gas-phase reaction Ge(Me-amd)2 → Ge(Me-amd) + Me-amd, Me-amd: N,N'-dimethylacetamidinato by CCSD(T)//PBE0-D3(BJ) (remark: not checked against measurements; the program warned about an electronic state) → bond dissociation enthalpy at 298 K 314.7 kJ/mol
gas-phase reaction Zn(NCO)2 → Zn(NCO) + NCO by r2SCAN-D4//PBE0-D3(BJ) (remark: not checked against measurements) → bond dissociation enthalpy at 298 K 412.3 kJ/mol
gas-phase reaction WF2(OH)4 → WF2(OH)3 + OH by ωB97M-V//PBE0-D3(BJ) (remark: not checked against measurements) → bond dissociation enthalpy at 298 K 341.2 kJ/mol, Gibbs energy of reaction at 298 K and 1 bar 293 kJ/mol, Gibbs energy of reaction at 500 K and 1 bar 261 kJ/mol, Gibbs energy of reaction at 700 K and 1 bar 229 kJ/mol
gas-phase reaction TeMeF → TeMe + F by ωB97M(2)//PBE0-D3(BJ) (remark: spin-orbit coupling is treated only roughly) → bond dissociation enthalpy at 298 K 347.8 kJ/mol
gas-phase reaction GaMe(OH)2 → Ga(OH)2 + Me by CCSD(T)//PBE0-D3(BJ) (remark: not checked against measurements) → bond dissociation enthalpy at 298 K 323.4 kJ/mol
gas-phase reaction Si(OMe)3(acac) → Si(OMe)2(acac) + OMe, acac: acetylacetonato by CCSD(T)//PBE0-D3(BJ) (remark: not checked against measurements) → bond dissociation enthalpy at 298 K 295.3 kJ/mol
gas-phase reaction HfCl(OiPr)3 → HfCl(OiPr)2 + OiPr by ωB97M(2)//PBE0-D3(BJ) (remark: not checked against measurements) → bond dissociation enthalpy at 298 K 508.9 kJ/mol
gas-phase reaction Mo(cod)(CO)4 → Mo(cod)(CO)3 + CO, cod: 1,5-cyclooctadiene by r2SCAN-D4//PBE0-D3(BJ) (remark: this method missed its lab check) → bond dissociation enthalpy at 298 K 159.3 kJ/mol
gas-phase reaction SiMe3(CH2Ph) → SiMe3 + CH2Ph by PBE0-D3(BJ) → bond dissociation enthalpy at 298 K 319.0 kJ/mol, reaction entropy at 298 K and 1 bar 184 J/(mol K)
the gas-phase reaction S(OtBu)2 → S(OtBu) + OtBu by ωB97M-V//PBE0-D3(BJ) (remark: not checked against measurements) → bond dissociation enthalpy at 298 K 271.7 kJ/mol, Gibbs energy of reaction at 298 K and 1 bar 212 kJ/mol, Gibbs energy of reaction at 500 K and 1 bar 168 kJ/mol, Gibbs energy of reaction at 700 K and 1 bar 126 kJ/mol
the gas-phase reaction Cu(hfac)2 → Cu(hfac) + hfac, hfac: hexafluoroacetylacetonato by ωB97M-V//PBE0-D3(BJ) (remark: not checked against measurements) → bond dissociation enthalpy at 298 K 304.7 kJ/mol, Gibbs energy of reaction at 298 K and 1 bar 239 kJ/mol, Gibbs energy of reaction at 500 K and 1 bar 191 kJ/mol, Gibbs energy of reaction at 700 K and 1 bar 144 kJ/mol
gas-phase reaction AlEt3(NCMe) → AlEt3 + MeCN, NCMe: acetonitrile by ωB97M-V//PBE0-D3(BJ) (remark: this method missed its lab check) → bond dissociation enthalpy at 298 K 73.0 kJ/mol, Gibbs energy of reaction at 298 K and 1 bar 31 kJ/mol, Gibbs energy of reaction at 500 K and 1 bar 0.0 kJ/mol, Gibbs energy of reaction at 700 K and 1 bar -31 kJ/mol
gas-phase reaction ScCp2(NMe2) → ScCp2 + NMe2 by r2SCAN-D4//PBE0-D3(BJ) (remark: not checked against measurements) → bond dissociation enthalpy at 298 K 302.1 kJ/mol
gas-phase reaction Nb(OiPr)5 → Nb(OiPr)4 + OiPr by ωB97M-V//PBE0-D3(BJ) (remark: not checked against measurements) → bond dissociation enthalpy at 298 K 380.0 kJ/mol, Gibbs energy of reaction at 298 K and 1 bar 317 kJ/mol, Gibbs energy of reaction at 500 K and 1 bar 273 kJ/mol, Gibbs energy of reaction at 700 K and 1 bar 229 kJ/mol
gas-phase reaction SbCl2(NHtBu) → SbCl2 + NHtBu by CCSD(T)//PBE0-D3(BJ) (remark: not checked against measurements) → bond dissociation enthalpy at 298 K 267.9 kJ/mol
gas-phase reaction Cu(acac)(N2) → Cu(acac) + N2, acac: acetylacetonato by ωB97M-V//PBE0-D3(BJ) (remark: this method missed its lab check) → bond dissociation enthalpy at 298 K 61.1 kJ/mol, Gibbs energy of reaction at 298 K and 1 bar 21 kJ/mol, Gibbs energy of reaction at 500 K and 1 bar -8 kJ/mol, Gibbs energy of reaction at 700 K and 1 bar -36 kJ/mol
gas-phase reaction InPhCl2 → InCl2 + Ph by ωB97M-V//PBE0-D3(BJ) (remark: not checked against measurements) → bond dissociation enthalpy at 298 K 305.6 kJ/mol, Gibbs energy of reaction at 298 K and 1 bar 251 kJ/mol, Gibbs energy of reaction at 500 K and 1 bar 212 kJ/mol, Gibbs energy of reaction at 700 K and 1 bar 173 kJ/mol
gas-phase reaction B(NMe2)2(OH) → B(NMe2)2 + OH by CCSD(T)//PBE0-D3(BJ) (remark: not checked against measurements) → bond dissociation enthalpy at 298 K 586.1 kJ/mol
gas-phase reaction TiCl → Ti + Cl by r2SCAN-D4//PBE0-D3(BJ) (remark: a ground state's spin is unsure) → bond dissociation enthalpy at 298 K 492.9 kJ/mol
gas-phase reaction GaBr3(C2H4) → GaBr3 + C2H4 by ωB97M(2)//PBE0-D3(BJ) (remark: this method missed its lab check; a ligand is only loosely held) → bond dissociation enthalpy at 298 K 37.5 kJ/mol
gas-phase reaction W(vinyl)Cl5 → WCl5 + vinyl by ωB97M-V//PBE0-D3(BJ) (remark: not checked against measurements; spin-orbit coupling is treated only roughly) → bond dissociation enthalpy at 298 K 116.1 kJ/mol, Gibbs energy of reaction at 298 K and 1 bar 65 kJ/mol, Gibbs energy of reaction at 500 K and 1 bar 30 kJ/mol, Gibbs energy of reaction at 700 K and 1 bar -5 kJ/mol
gas-phase reaction GaMe2(OMe) → GaMe(OMe) + Me by CCSD(T)//PBE0-D3(BJ) (remark: not checked against measurements) → bond dissociation enthalpy at 298 K 317.2 kJ/mol
gas-phase reaction InHEt2 → InEt2 + H by PBE0-D3(BJ) (remark: not checked against measurements) → bond dissociation enthalpy at 298 K 281.1 kJ/mol, reaction entropy at 298 K and 1 bar 115 J/(mol K)
gas-phase reaction ZnCl(hmds) → ZnCl + hmds, hmds: bis(trimethylsilyl)amido by ωB97M-V//PBE0-D3(BJ) (remark: not checked against measurements; unsure, as CCSD(T) disagrees) → bond dissociation enthalpy at 298 K 382.3 kJ/mol, Gibbs energy of reaction at 298 K and 1 bar 327 kJ/mol, Gibbs energy of reaction at 500 K and 1 bar 288 kJ/mol, Gibbs energy of reaction at 700 K and 1 bar 249 kJ/mol
gas-phase reaction Si(nPr)Cl3 → SiCl3 + nPr by r2SCAN-D4//PBE0-D3(BJ) → bond dissociation enthalpy at 298 K 345.7 kJ/mol
gas-phase reaction InCl3(NH3) → InCl3 + NH3 by r2SCAN-D4//PBE0-D3(BJ) (remark: this method missed its lab check) → bond dissociation enthalpy at 298 K 121.8 kJ/mol
the gas-phase reaction Cu(hfac)(C2Me2) → Cu(hfac) + butyne, C2Me2: 2-butyne, butyne: 2-butyne, hfac: hexafluoroacetylacetonato by ωB97M-V//PBE0-D3(BJ) (remark: this method missed its lab check) → bond dissociation enthalpy at 298 K 159.0 kJ/mol, Gibbs energy of reaction at 298 K and 1 bar 110 kJ/mol, Gibbs energy of reaction at 500 K and 1 bar 74 kJ/mol, Gibbs energy of reaction at 700 K and 1 bar 38 kJ/mol
the gas-phase reaction TeCl(NHMe) → TeCl + NHMe by PBE0-D3(BJ) (remark: not checked against measurements; spin-orbit coupling is treated only roughly) → bond dissociation enthalpy at 298 K 210.1 kJ/mol, reaction entropy at 298 K and 1 bar 153 J/(mol K)
gas-phase reaction B(SiCl3)Cl2 → BCl2 + SiCl3 by ωB97M-V//PBE0-D3(BJ) (remark: not checked against measurements) → bond dissociation enthalpy at 298 K 370.8 kJ/mol, Gibbs energy of reaction at 298 K and 1 bar 322 kJ/mol, Gibbs energy of reaction at 500 K and 1 bar 287 kJ/mol, Gibbs energy of reaction at 700 K and 1 bar 252 kJ/mol
gas-phase reaction Si(NMe2)3(iPr-amd) → Si(NMe2)3 + iPr-amd, iPr-amd: N,N'-diisopropylacetamidinato by ωB97M(2)//PBE0-D3(BJ) (remark: not checked against measurements) → bond dissociation enthalpy at 298 K 410.5 kJ/mol
gas-phase reaction Ni(allyl)(hfac) → Ni(allyl) + hfac, hfac: hexafluoroacetylacetonato by r2SCAN-D4//PBE0-D3(BJ) (remark: not checked against measurements) → bond dissociation enthalpy at 298 K 514.7 kJ/mol
gas-phase reaction HfF4(CO) → HfF4 + CO by ωB97M-V//PBE0-D3(BJ) (remark: not checked against measurements) → bond dissociation enthalpy at 298 K 27.5 kJ/mol, Gibbs energy of reaction at 298 K and 1 bar -9 kJ/mol, Gibbs energy of reaction at 500 K and 1 bar -35 kJ/mol, Gibbs energy of reaction at 700 K and 1 bar -61 kJ/mol